First-principles data

* ordered Ga0.75Al0.25P (space group P-43m, #215): DFT-PBEsol hole mass (harmonic mean over directions) 0.244 m_e
* rhombohedral CdTiO3: DFT-PBEsol (remark: doubtful) hole mass (harmonic mean over directions) 1.430 m_e
* Sr2ZnN2 (space group I4/mmm, #139), under biaxial strain of +2.25% in the (001) plane: TASK (remark: doubtful) hole mass (harmonic mean over directions) 0.974 m_e
* O3-NaScO2: DFT-PBE hole mass (harmonic mean over directions) 0.998 m_e